Simulation summary

Crystal  Space group  Case  Theory  Remark  Cleavage energy E_cl [J/m^2]
1T-platinum diselenide  P3̄m1  freestanding sheet, 1 ML  LDA (VWN)  doubtful: it includes the strain energy of another functional's geometry  0.40
HfSeTe  P3m1  freestanding sheet, 1 ML  r2SCAN+D3(BJ)  -  0.33
HfSSe  C2/m  freestanding sheet, N = 2 layers  PBE+D3(BJ)  -  0.42
Sn₂S₃Se  Cm  freestanding sheet, N = 2 layers  r2SCAN+D3(BJ)  -  0.30
2H-cadmium(II) iodide  -  freestanding sheet, N = 4 layers  PBE+D3(BJ)  -  0.23
MoSTe  Cm  sheet, 1 layer  PBE+D3(BJ)  -  0.52
boron phosphide (BP)  P6₃/mmc  freestanding sheet, N = 3 layers  rev-vdW-DF2  -  0.38
CdMgCl₄  P2/c  freestanding sheet, N = 2 layers  PBE+D3(BJ)  -  0.20
Nb2CS2  R-3m  sheet, 1 layer  PBE+D3(BJ)  -  0.60
tantalum(IV) sulfide (TaS₂)  R3̄m  freestanding sheet, 1 ML  DFT-LDA  -  0.35
TaHfSe₄  P2/m  freestanding sheet, N = 2 layers  vdW-DF-cx  -  0.40
rhombohedral GeSe  R3m  sheet, 5 layers  DFT-LDA  -  1.15